First-principles data

Calculations on a Sb dopant on a C site in 4H-SiC (space group P6_3mc, No. 186) (4H host, defect with net charge +1 on the hexagonal carbon lattice site) with r2SCAN yield a distance from Sb to Si (the 3 nearest Si) of 2.30 Å, a stretching force constant between Sb and Si (the 3 nearest Si) of 18.2 eV/Å², a distance from Sb to Si (the 4th nearest Si) of 2.32 Å and a stretching force constant between Sb and Si (the 4th nearest Si) of 17.0 eV/Å².